At the r2SCAN+rVV10//rev-vdW-DF2 level, the reaction CH3C(C)OH* + O* → CH3C(C)O* + OH* on Ru(0001) (remark: not checked against measurements) shows a reaction energy at infinite separation of the adsorbed species of 0.52 eV. At the CCSD(T)//ωB97X-D3(BJ) level, e + SnH3(NCO) → NCO + SnH3+ + 2e (dissociative ionization, gas phase) (remark: not checked against measurements) shows a reaction threshold energy from thermochemistry at 0 K of 11.56 eV. According to ωB97M-V//PBE0-D3(BJ), the gas-phase reaction PH2(OH) → PH + H2O (remark: not checked against measurements) has a heat of reaction at 298 K (ΔH, negative if exothermic) of 210.8 kJ mol⁻¹, a free energy change ΔG for the reaction at 298 K, 1 bar of 171 kJ mol⁻¹, a free energy change ΔG for the reaction at 500 K, 1 bar of 143 kJ mol⁻¹ and a free energy change ΔG for the reaction at 700 K, 1 bar of 116 kJ mol⁻¹. According to r²SCAN, an O atom (bonded to 1 In, 2 Ga and 1 Zn; 3.15 Å from the defect) at interstitial H (charge -1; as H on metal; nearest metals Zn at 1.7 Å, Zn at 1.7 Å, Ga at 2.5 Å, Zn at 3.0 Å and Ga at 3.2 Å) in amorphous In-Ga-Zn-O (In:Ga:Zn = 1:1:2) (remark: such values missed their lab check; a learned potential made the glass; usually not the lowest form at this charge) has a C_Q (e²qQ/h) of ¹⁷O of -2.57 MHz and a quadrupole asymmetry parameter η of 0.55. According to RPBE//rev-vdW-DF2, monoclinic WCl5 [#12] (remark: open d shells are described poorly without a U; only collinear orders in a small cell were searched) has a M_tot per f.u. of 0.67 μ_B and a largest site-resolved magnetic moment of 0.72 μ_B. At the RPBE-D3//r2SCAN+rVV10 level, H2O on the α-cristobalite SiO2(101) facet with 4.9 NH2 moieties per nm² (coverage 0.61 per nm², intact) (remark: not checked against measurements; the surface is metastable, as it has a lower form) shows an adsorption energy (negative if bound) of -0.51 eV. At the ωB97X-D3(BJ) level, gaseous W(CO)4(N2)⁻ (doublet, anion of: tetracarbonyl(dinitrogen)tungsten) shows a Hirshfeld charge of the tungsten atom of -0.05 e, a least positive net Hirshfeld charge on one coordinated CO of -0.24 e, a most positive stockholder (Hirshfeld) charge on a single carbon monoxide ligand of -0.20 e, a Hirshfeld charge on the dinitrogen ligand of -0.09 e, a Hirshfeld spin population ρ_spin(W) of 0.39 and a min. Hirshfeld spin on one CO ligand of -0.06. According to CCSD(T)//PBE0-D3(BJ), the gas-phase reaction AlH3(NEtMe2) + NH3 → AlH2(NH2)(NEtMe2) + H2 (remark: not checked against measurements) has a heat of reaction at 298 K (ΔH, negative if exothermic) of -66.9 kJ mol⁻¹. At the r2SCAN+rVV10//rev-vdW-DF2 level, SiBr2(CH3)2/W(110) (remark: the same calculation in rev-vdW-DF2 missed its lab check) shows an adsorption energy E_ads (negative = bound) of -1.05 eV and a formation energy ΔEf with respect to gaseous CH4, SiH4, HBr and H2 of -2.47 eV. At the r²SCAN level, W in place of Ti at the (011) twin boundary in C54-phase TiSi2 (0.88 solute atoms per nm², with a the shortest axis and c the longest) (remark: the solute's site lies off the boundary plane) shows a minimum W-Si distance of 2.49 angstrom, a Bader charge of the W solute of 0.12 e and a solute-induced expansion normal to the boundary (relative to the clean boundary) of -0.01 angstrom. According to r2SCAN+rVV10, Nb dopant on the Ti sublattice at the (110)-plane 180° domain wall in tetragonal PbTiO3 (with a and b clamped to SrTiO3, charge +1, defect at (0.5, 0.5, 0.5) of the non-polar parent's cell, one defect per 91 Å² of wall) (remark: not checked against measurements; uncorrected for its images' field, which can attract the wall) has a domain-wall step barrier through the defect, easier direction of 0.299 eV, an energy barrier for the DW to step through the point defect, hard direction of motion of 0.301 eV, an overall energy barrier for the domain wall to pass the defect, easier direction of 0.398 eV and a ΔE_barrier for the DW to pass the defect, overall, harder direction of 0.399 eV. At the transition-state theory on optB88-vdW//r2SCAN+rVV10 level, the reaction O-H* + WCl5 → O-WCl4* + HCl at a full inhibitor layer of acetylacetone (enol) (bound by Hacac + OH* → C5H7O2* + H2O; 3.6 per nm²), less one molecule per cell, on a-Al2O3 (7.2 OH/nm²) (1.11 nm² cell, gas at 10 Pa) (remark: not checked against measurements; from a constrained structure, not a true saddle; one patch of a glass that a learned potential made; the slab has a lower form; the top may be a constrained point on the way into the layer; with estimated vibrations) shows an activation energy for reaction out of the adsorbed state from the Arrhenius equation at 400 °C of 0.61 eV, a lg(k/s⁻¹) for the reaction starting from the adsorbed state, 400 °C of 8.7 and a log10 of the reaction probability per impingement at T = 400 °C of -1.2. According to LDA, polar o-Hf0.5Zr0.5O2 with 12.5% of the cations replaced by Sc and 3.12% of the O sites left vacant as compensation (stress-free, one quasi-random Hf14Zr14Sc4O62 cell) (remark: the polar phase is strongly distorted) has an εr^S (static, mean) of 28.1, a static k value along the long a-axis at fixed strain of 21.6, a clamped static relative permittivity along b of 27.1 and a static dielectric constant along the polar c axis at fixed strain of 35.7. At the LAK on r2SCAN geometries level, an In atom (neighbours O at 2.15, 2.15, 2.19, 2.19, 2.23 and 2.24 Å; nearest metal Ga at 2.96 Å; 4.83 Å from the defect) at an O vacancy (charge +1; the missing O was bonded to 1 In, 1 Ga and 1 Zn; nearest metals Ga at 1.7 Å, Zn at 2.1 Å, In at 2.2 Å, Zn at 2.8 Å and Zn at 3.0 Å) in non-crystalline InGaZnO4 (remark: a learned potential made the glass; this form is never the stable one in HSE06) shows a s-orbital spin population in the atom's PAW sphere of 0.001 electrons, a p-orbital spin population in the atom's PAW sphere of 0.001 electrons and a d contribution to the atomic spin moment inside the PAW sphere of 0.001 electrons. At the RPBE on rev-vdW-DF2 geometries level, Nb single atom + V_S(top) + V_S(bottom), same column, in free-standing 1H-NbS2 monolayer (remark: the same calculation in r2SCAN+rVV10 missed its lab check) shows a ΔETS for atom permeation, referenced to the gas-phase atom of -4.54 eV and an energy of the penetration transition state referenced to the adatom on the pristine sheet of 1.82 eV. According to ωB97X-D3(BJ), gaseous WOBr2⁺ (doublet, cation of: dibromooxotungsten) has a Hirshfeld charge of the tungsten atom of 0.84 e, a Hirshfeld charge of the oxygen atom of -0.17 e, a Hirshfeld partial charge on each bromine atom of 0.16 e, a Hirshfeld spin population ρ_spin(W) of 0.98, a Hirshfeld spin population ρ_spin(O) of -0.02 and a Hirshfeld spin population ρ_spin of each Br of 0.02.